Computed values

At the HSE06 level, triclinic C<sub>16</sub>H<sub>24</sub>Mn<sub>2</sub>N<sub>2</sub>O<sub>10</sub> (space group P-1, triclinic) shows a calculated minimum direct band gap of 4.51 eV.